{"formula": "H loss from adsorbed CHOH to give HCO* and H* on β-Mo₂N(001) with Mo/N termination", "xc": "r2SCAN+rVV10//rev-vdW-DF2", "remark": "not checked against measurements; the program warned about an electronic state", "reaction energy for separately adsorbed reactants and products [eV]": -1.07}
{"formula": "loss of one O atom from adsorbed MoO(C₆H₆) to the Mo(110) surface, leaving Mo(C₆H₆)* and O*", "xc": "RPBE//rev-vdW-DF2", "remark": "this method puts whole depositions too far uphill", "reaction energy for separately adsorbed reactants and products [eV]": -0.26}
{"formula": "reaction Ru(C2H5)Cp(CO)2* → RuCp(CO)2* + C2H5* on Ru(10-11)", "xc": "optB88-vdW//rev-vdW-DF2", "remark": "this method puts whole depositions too far uphill", "reaction energy for separately adsorbed reactants and products [eV]": -1.33}
{"formula": "amorphous TiO2", "case": "reaction Ti-O + NH3 → Ti-NH2 + H-O of one molecule with one Ti-O bond, at one 2.02 Å bond picked as typical, with the attacked Ti bonded to 6 O, and the leaving O to 3 Ti at angles of 109° and 129° to the bond", "xc": "r2SCAN+rVV10", "remark": "this method missed its lab check on reaction energies; a learned potential made the glass; other bonds change too; the search is unsure in glasses with a metal; the attacked bond doesn't fully break", "reaction energy relative to the gas-phase molecule and the pristine glass (negative = exothermic) [eV]": 1.41}
{"formula": "loss of one H atom from adsorbed C₂H₄ to the W(110) surface, leaving CH₂CH* and H*", "xc": "RPBE//rev-vdW-DF2", "remark": "not checked against measurements", "reaction energy for separately adsorbed reactants and products [eV]": -0.62}
{"formula": "amorphous SiO2 with 4.1 OH per nm²", "case": "reaction O-[C4H12NSi]* + Hf(NEtMe)4 → O-Hf(NEtMe)3* + [C4H12NSi]NEtMe (Hf(NEtMe)4 = tetrakis(ethylmethylamido)hafnium) at a full inhibitor layer of bis(dimethylamino)dimethylsilane (bound by SiMe2(NMe2)2 + H* → SiC4H12N* + C2H7N; 2.1 per nm²), 1.45 nm² cell", "xc": "r2SCAN+rVV10", "remark": "not checked against measurements; one patch of a glass that a learned potential made; the slab has a lower form", "final-state energy with products adsorbed, relative to reactants at infinite separation [eV]": 0.20}
{"formula": "hydrogen-terminated Si(001)-2×1 surface", "case": "reaction H* + H* → H2(g) (recombinative desorption) at neighbouring atoms of two dimers in one row (Si-H and C-H), 2.36 nm² cell", "xc": "rev-vdW-DF2//r2SCAN+rVV10", "remark": "not checked against measurements", "ΔE_rxn (separated products) [eV]": 2.61, "ΔE_r to the adsorbed product state, prior to desorption [eV]": 2.53, "E_des of the gaseous product [eV]": 0.08}
{"formula": "Al(CH₃CH(CH₂)CH₃)Cl₂* → Al(CH₃CH(CH₂)CH₃)Cl* + Cl* on the Al/Ni-terminated NiAl(110) surface", "xc": "r2SCAN+rVV10//rev-vdW-DF2", "remark": "this method puts whole depositions too far uphill", "reaction energy for separately adsorbed reactants and products [eV]": 0.26}
{"formula": "reaction TiCpCl* → TiCl* + (Cp)* on Si-terminated C49-TiSi2(021) (axes a < c < b)", "xc": "r2SCAN+rVV10//rev-vdW-DF2", "remark": "this method puts whole depositions too far uphill; the surface itself rearranges", "reaction energy for separately adsorbed reactants and products [eV]": 1.10}
{"formula": "decomposition of adsorbed Al(N(CH₃)₂)Cl₂ to surface-bound Al(N(CH₃)₂)Cl and one Cl adatom on the Al-terminated (110) surface of Al₃Ti", "xc": "RPBE//rev-vdW-DF2", "remark": "this method puts whole depositions too far uphill", "reaction energy for separately adsorbed reactants and products [eV]": 0.11}
{"formula": "surface reaction NbCl(ads) → Nb(ads) + Cl(ads) on Si-terminated NbSi₂(101̄2)", "xc": "r2SCAN+rVV10//rev-vdW-DF2", "remark": "this method puts whole depositions too far uphill; the surface itself rearranges", "reaction energy for separately adsorbed reactants and products [eV]": 0.58}
{"formula": "surface reaction HCN_ads → CN_ads + H_ads on IrAl(110), Al/Ir termination", "xc": "RPBE//rev-vdW-DF2", "remark": "not checked against measurements", "reaction energy for separately adsorbed reactants and products [eV]": -0.59}
{"formula": "Si₃N₄ glass", "case": "reaction Si-N + H2S → Si-SH + H-N of one molecule with one Si-N bond, at one 1.81 Å bond picked as typical, with the attacked Si bonded to 4 N, and the leaving N to 3 Si at angles of 114° and 125° to the bond", "xc": "PBE0-D3(BJ) on r2SCAN+rVV10 geometries", "remark": "the same calculation in r2SCAN+rVV10 missed its lab check on reaction energies; a learned potential made the glass; other bonds change too", "reaction energy relative to the gas-phase molecule and the pristine glass (negative = exothermic) [eV]": 3.24}
{"formula": "the reaction Ru(Me-amd)(CO)* → Ru(CO)* + Me-amd* on Al-terminated RuAl(100)", "case": "Me-amd: N,N'-dimethylacetamidinate", "xc": "optB88-vdW//rev-vdW-DF2", "remark": "this method puts whole depositions too far uphill", "reaction energy for separately adsorbed reactants and products [eV]": 0.00}
{"formula": "CH₂NH(ads) → CH₂(ads) + NH(ads) on hexagonal MoSi₂(101̄1) (Si termination)", "xc": "optB88-vdW//rev-vdW-DF2", "remark": "not checked against measurements", "reaction energy for separately adsorbed reactants and products [eV]": -0.58}
{"formula": "surface reaction CH₂CNCH(ads) + O(ads) → CH₂CNC(ads) + OH(ads) on Ir(111)", "xc": "r2SCAN+rVV10//rev-vdW-DF2", "remark": "not checked against measurements", "reaction energy for separately adsorbed reactants and products [eV]": 0.22}